First-principles data

the gas-phase protolysis SiH2I2 + HI → SiHI3 + H2 by ωB97X-D3(BJ) → entropy of activation at 298 K and 1 bar (singlet pathway, from separated reactants) -134.4 J/(mol K), zero-point energy of the singlet transition state relative to the separated reactants 2.2 kJ/mol
the gas-phase reaction Ru(tmm)(CO)2 + HOSiH2OSiH2OH → RuH(OSiH2OSiH2OH)(tmm)(CO)2, second reactant: a molecular model of a pair of neighbouring silanols; surface modeled: silica; tmm: trimethylenemethane by ωB97X-D3(BJ) → entropy of activation at 298 K and 1 bar (singlet pathway, from separated reactants) -201.2 J/(mol K), zero-point energy of the singlet transition state relative to the separated reactants -6.8 kJ/mol
ligand-exchange pathway from GeH4 + Al(CH3)3 to GeH3CH3 + AlH(CH3)2 in the gas phase by ωB97X-D3(BJ) → entropy of activation at 298 K and 1 bar (singlet pathway, from separated reactants) -154.4 J/(mol K), zero-point energy of the singlet transition state relative to the separated reactants 11.8 kJ/mol
gas-phase protolysis TiCpCl3 + HCOOH → Ti(HCOO)CpCl2 + HCl by ωB97X-D3(BJ) → entropy of activation at 298 K and 1 bar (singlet pathway, from separated reactants) -195.1 J/(mol K), zero-point energy of the singlet transition state relative to the separated reactants -6.7 kJ/mol
Ni(CH3N(CH3)CHCH(CH3)O)(dmap) + H2 product channel of the gas-phase Ni(dmap)2 + H reaction, dmap: 1-dimethylamino-2-propoxide by ωB97X-D3(BJ) (remark: spin-contaminated) → entropy change from separated reactants to the transition state on the doublet potential energy surface at 298 K and 1 bar -87.8 J/(mol K), ZPVE term in the enthalpy barrier for the doublet channel with respect to infinitely separated reactants -6.5 kJ/mol
the gas-phase silylation Cu(P(CH3)3)(acac) + SiH4 → Cu(P(CH3)3)(SiH3) + Hacac, Hacac: acetylacetone (enol), acac: acetylacetonate by ωB97X-D3(BJ) → entropy of activation at 298 K and 1 bar (singlet pathway, from separated reactants) -140.5 J/(mol K), zero-point energy of the singlet transition state relative to the separated reactants -4.4 kJ/mol
gas-phase reaction CH3CH2OH + cyclo[OSiH2OSiH2] → CH3CH2OSiH2OSiH2OH, second reactant: a molecular model of a siloxane ring of two Si; surface modeled: silica by ωB97X-D3(BJ) → entropy of activation at 298 K and 1 bar (singlet pathway, from separated reactants) -164.8 J/(mol K), zero-point energy of the singlet transition state relative to the separated reactants 1.5 kJ/mol
ligand-exchange pathway from GeCl4 + SiH3N(CH3)2 to GeCl3N(CH3)2 + SiH3Cl in the gas phase by ωB97X-D3(BJ) → entropy of activation at 298 K and 1 bar (singlet pathway, from separated reactants) -194.4 J/(mol K), zero-point energy of the singlet transition state relative to the separated reactants 10.1 kJ/mol